DFT results

Calculations on C2/c CaAl4O7(110) on Immm Sr2PdO3(001) with r2SCAN+rVV10 yield a work of separation of 1.50 J/m², a shortest distance across of 1.77 Å and an interface dipole of 1.67 eV.
With r2SCAN+rVV10 with HSE06 band edges, we obtain for the chalcopyrite CuAlTe2(001)/defect chalcopyrite ZnIn2Te4(001) interface, lattice match 3 a valence offset (film less substrate) of -0.252 eV and a conduction offset (film less substrate) of 0.413 eV.
With r2SCAN+rVV10, we obtain for baddeleyite-structured HfO2(001) covered by Au(111) a spacing of 2.07 Å.
Calculations on the SiGe (87.5% Ge)/ZnSe heterojunction, coherently strained to (110)-oriented Ge with HSE06 + spin-orbit coupling (remark: this method failed a lab check: barrier for electrons) yield an electron barrier from the first layer into the second of 0.0616 eV.